DFT results

| Crystal | System | Functional | Result |
|---|---|---|---|
| [BiF4(H2O)]⁻ dissolved in water | square pyramidal, singlet | B3LYP-D4/C-PCM with 12 explicit outer waters | average first-shell Bi–F distance 2.221 Å; mean bond length ⟨Bi–O_w⟩ 2.447 Å; total number of HBs donated to the outer solvating waters 2; no. of H-bonds accepted from outer H₂O 7 |
| aqueous [BiF(OH)(H2O)3]⁺ | square pyramidal, singlet | B3LYP-D4/C-PCM with 12 explicit outer waters | average first-shell Bi–F distance 2.273 Å; d_avg(Bi–OH) 2.146 Å; mean bond length ⟨Bi–O_w⟩ 2.442 Å; total number of HBs donated to the outer solvating waters 7; no. of H-bonds accepted from outer H₂O 4 |